Simulation summary

crystal	space group	system	theory	calculated Eg (direct) [eV]
indium aluminum antimonide InAlSb₂	P3m1, #156	-0.75% biaxial strain in the (0001) plane	N12	0.398